Simulation summary

When Cl on O's site in amorphous In-Ga oxide (In:Ga = 1:1) (at an O site originally bonded to Ga at 1.83 Å, In at 2.09 Å, In at 2.10 Å) is calculated with HSE06 (relaxed in HSE06) (remark: a learned potential made the glass; not checked against measurements; one site in one model; one of its charges may have a lower form; the ion has left its site, so it's more like an interstitial near a neutral vacancy; includes a lasting rearrangement of the glass), the E_CBM - E(+/-) is -0.74 eV.